Compound & Symmetry & Case & Theory & Remark & Result \\
\hline
H2 adsorbed on Mo(110) precovered with 10.7 F per nm² & - & 1.12 nm² cell & rev-vdW-DF2 & an adsorbed state may be short-lived; the layer has a lower arrangement that the search missed & net atoms-in-molecules (AIM) charge of the adsorbate -0.05 e; Δφ on adsorption 0.05 eV; upper end of the adsorbate's harmonic vibrational spectrum 2972 1/cm \\
gas-phase dissociative electron attachment e⁻ + GaCl2(OiPr) → GaCl2 + OiPr⁻ & - & - & r²SCAN-D4//ωB97X-D3(BJ) & not checked against measurements & thermochemical threshold E$_{th}$(0 K) 1.85 eV \\
gas-phase dissociative ionization e⁻ + Ta(NMe2) → Ta + NMe2⁺ + 2 e⁻ & - & - & CCSD(T)//ωB97X-D3(BJ) & not checked against measurements; an atom's spin-orbit lowering may be too small; a ground state's spin is unsure; the ion is taken intact, though it has a lower isomer & thermochemical threshold E$_{th}$(0 K) 12.50 eV \\
rhombohedral LaAlO3 & R-3c & vacancy of Al next to a vacancy of O, in its lowest form at each charge & hybrid DFT (HSE06) & rough, as the host's stress is far from linear; the supercell may bias an open shell's anisotropy; not checked against measurements & lowest of the three principal elastic dipole components, charge -2, Fermi level pinned to the VBM (positive = lattice dilation) 1.4 eV; intermediate principal value of the force dipole tensor (elastic dipole, positive for dilation of the crystal) in the -2 charge state, E$_F$ at the valence band top 8.7 eV; elastic dipole tensor, max. principal value (q = -2, E$_F$ at VBM, > 0 for expansion) 8.9 eV \\